Compound	Symmetry	Functional	Remark	Result	measured
thallium platinum fluoride (Tl₂PtF₆)	P3̄m1	HSE	-	calculated least direct gap 4.38 eV; density 7.52 g/cm³; energy above competing phases -104 meV/atom	-
KSc(SO₄)₂	C2	PBE0	-	calculated least direct gap 6.62 eV; density 2.77 g/cm³	KSc(SO4)2 (monoclinic, KFe(SO4)2 type, C2/m): density 2.49 g/cm³ (directly measured density)
Sr2CoH5	I4mm	HSE	-	calculated least direct gap 1.25 eV	-
Ar₂YInF₆	Fm3̄m	HSE	-	calculated least direct gap 8.05 eV; density 4.10 g/cm³; energy above competing phases 97 meV/atom	-
chalcopyrite lithium indium diselenide	-	GGA-PBE	-	calculated least direct gap 1.57 eV	LiInSe2 (Pna21): band gap 2.85 eV
RhBO₃	R3̄c	HSE	-	calculated least direct gap 3.23 eV	-
strontium samarium beryllium oxide (SrSm₂BeO₅)	C222₁	HSE	4f levels left out	calculated least direct gap 5.30 eV	-
BiTeI	P3m1	rev-vdW-DF2	-	calculated least direct gap 1.14 eV	BiTeI (P-3m1): band gap 0.38 eV
magnesium osmium hydride (Mg₂OsH₆)	Fm3̄m	HSE	-	calculated least direct gap 4.66 eV	-
cesium holmium telluride (Cs₃HoTe₃)	C2/m	GGA-PBE	4f levels left out	calculated least direct gap 2.16 eV	-
K₃AsO₃S	R3c	HSE	-	calculated least direct gap 4.76 eV	-
NaAlPoTe	I2₁2₁2₁	HSEsol	-	calculated least direct gap 2.35 eV; density 4.69 g/cm³	-
Li₂Zn(CO₃)₂	R3̄	HSE	-	calculated least direct gap 6.59 eV	-
nickel vanadium oxide (NiVO₃)	Cmcm	r2SCAN+U	-	calculated least direct gap 2.26 eV	-
cesium thallium fluoride (CsTl₂F₇)	I4/mmm	HSE	-	calculated least direct gap 3.28 eV	-
Mg2SiC2	Ibam	HSEsol	-	calculated least direct gap 2.52 eV; density 2.89 g/cm³; energy above competing phases 262 meV/atom	-